Computed values

| crystal | symmetry | system | theory | result |
|---|---|---|---|---|
| Ca2GaGeN | P2_1/m, no. 11 | - | r2SCAN+rVV10 | density 3.94 g/cm³; energy above competing phases -20 meV/atom; cohesive energy 4.14 eV/atom |
| LaMgSi2 | I4_1/amd, no. 141 | - | r2SCAN | density 4.21 g/cm³; energy above competing phases -32 meV/atom; cohesive energy 4.37 eV/atom; states at Fermi level 0.22 per eV per atom |
| Sr4LaO(BO3)3 | Cm, no. 8 | - | r2SCAN+rVV10 | density 4.36 g/cm³; energy above competing phases 16 meV/atom; cohesive energy 6.48 eV/atom |
| SrIr4B4 | P4_2/n, no. 86 | - | r2SCAN | density 12.75 g/cm³; energy above competing phases -9 meV/atom; cohesive energy 6.65 eV/atom; states at Fermi level 0.51 per eV per atom |
| Mn4Al3 | I4/mmm, no. 139 | spin-paired calculation | r2SCAN | density 6.07 g/cm³; cohesive energy 3.35 eV/atom; states at Fermi level 0.917 per eV per atom |
| Rb2LiMoCl6 | Fm-3m, no. 225 | - | r2SCAN+U+rVV10 | density 3.25 g/cm³; energy above competing phases -20 meV/atom |
| YAuAl | Pnma, no. 62 | - | r2SCAN | density 8.35 g/cm³; energy above competing phases -60 meV/atom; cohesive energy 4.60 eV/atom; states at Fermi level 0.51 per eV per atom |
| V2Os3Al | P4/mmm | - | r2SCAN | density 14.35 g/cm³; energy above competing phases 14 meV/atom; cohesive energy 6.70 eV/atom; states at Fermi level 0.60 per eV per atom |